Simulation summary

monoclinic C6Cl2N2S4 (space group P21/c, #14), pressure: 6 GPa by rVV10 (remark: without LO-TO splitting) → maximum zone-center phonon frequency (no LO-TO splitting) 1541 cm⁻¹
orthorhombic ZnGaSnSb3 (space group Imm2, #44) by PBEsol (remark: without LO-TO splitting) → maximum zone-center phonon frequency (no LO-TO splitting) 209 cm⁻¹
orthorhombic Be8Ta3Ti (space group Fmmm, #69) by PBEsol (remark: without LO-TO splitting) → maximum zone-center phonon frequency (no LO-TO splitting) 723 cm⁻¹
tetragonal Pb2ZnSnTe4 (space group P4/mmm, #123) by PET-MAD-S 1.6 (machine-learned potential) (remark: without LO-TO splitting) → maximum zone-center phonon frequency (no LO-TO splitting) 135 cm⁻¹
monoclinic HfTaTi2O8 (space group C2/m, #12) by PET-OMat-S (machine-learned potential) (remark: without LO-TO splitting) → maximum zone-center phonon frequency (no LO-TO splitting) 740 cm⁻¹
trigonal Ba3ScRu2O9 (space group P-3m1, #164) by MACE-MPA-0 (machine-learned potential) (remark: without LO-TO splitting) → maximum zone-center phonon frequency (no LO-TO splitting) 702 cm⁻¹
monoclinic MgCdZn2Se2S2 (space group Cm, #8) by PBEsol (remark: without LO-TO splitting) → maximum zone-center phonon frequency (no LO-TO splitting) 349 cm⁻¹
triclinic C52H46O4 (space group P-1, #2), pressure: 3 GPa by PET-MAD-S 1.6+D3(BJ) (machine-learned potential) (remark: without LO-TO splitting) → maximum zone-center phonon frequency (no LO-TO splitting) 3265 cm⁻¹
orthorhombic TaRuCuPt (space group Pmmm, #47) by BEEF-vdW (remark: without LO-TO splitting) → maximum zone-center phonon frequency (no LO-TO splitting) 213 cm⁻¹
monoclinic BaTiS4 (space group C2/c, #15) by MACE-MPA-0 (machine-learned potential) (remark: without LO-TO splitting) → maximum zone-center phonon frequency (no LO-TO splitting) 470 cm⁻¹
orthorhombic Pt5Al (space group Cmmm, #65) by EAM (force field) (remark: without LO-TO splitting) → maximum zone-center phonon frequency (no LO-TO splitting) 275 cm⁻¹
hexagonal Ca3Hg3As2Sb (space group P-62m, #189) by MACE-MPA-0 (machine-learned potential) (remark: without LO-TO splitting) → maximum zone-center phonon frequency (no LO-TO splitting) 141 cm⁻¹
rhombohedral Na2PdBr6 (space group R-3, #148) by PET-MAD-S 1.6+D3(BJ) (machine-learned potential) (remark: without LO-TO splitting) → maximum zone-center phonon frequency (no LO-TO splitting) 255 cm⁻¹
tetragonal Ag5Zn4Al (space group P4/mmm, #123) by PET-OMAD-S (machine-learned potential) (remark: without LO-TO splitting) → maximum zone-center phonon frequency (no LO-TO splitting) 238 cm⁻¹
Ta4Co7Ag (space group R-3m) by EAM (force field) (remark: without LO-TO splitting) → maximum zone-center phonon frequency (no LO-TO splitting) 408 cm⁻¹
CsIO3 (space group R3m), -2.4% biaxial strain in the (0001) plane by r2SCAN (remark: without LO-TO splitting) → maximum zone-center phonon frequency (no LO-TO splitting) 769 cm⁻¹
monoclinic Sr2ZrBiO6 (space group P21/c, #14) by MACE-MPA-0 (machine-learned potential) (remark: without LO-TO splitting) → maximum zone-center phonon frequency (no LO-TO splitting) 657 cm⁻¹
cubic Cs2TaBr6 (space group Fm-3m, #225) by HSE06 (remark: doubtful: the result may have an error that comes from the set-up or the analysis; without LO-TO splitting) → maximum zone-center phonon frequency (no LO-TO splitting) 237 cm⁻¹
monoclinic C4H7BrINS2 (space group Cc, #9), pressure: 3 GPa by r²SCAN+D3(BJ) (remark: without LO-TO splitting) → maximum zone-center phonon frequency (no LO-TO splitting) 3205 cm⁻¹
tetragonal TiTa2Mo (space group P4/mmm, #123) by EAM (force field) (remark: without LO-TO splitting) → maximum zone-center phonon frequency (no LO-TO splitting) 242 cm⁻¹
Mg2Zn2SeTe3 (space group P-4m2) by MACE-MPA-0 (machine-learned potential) (remark: without LO-TO splitting) → maximum zone-center phonon frequency (no LO-TO splitting) 275 cm⁻¹
tetragonal VMoPt8 (space group P4/m, #83) by HSE06 (remark: without LO-TO splitting) → maximum zone-center phonon frequency (no LO-TO splitting) 206 cm⁻¹
rhombohedral NaLaTl2I6 (space group R3, #146) by PBEsol (remark: without LO-TO splitting) → maximum zone-center phonon frequency (no LO-TO splitting) 133 cm⁻¹
cubic Ti4Rh4Bi3As (space group P-43m, #215) by PET-OMAD-S (machine-learned potential) (remark: without LO-TO splitting) → maximum zone-center phonon frequency (no LO-TO splitting) 255 cm⁻¹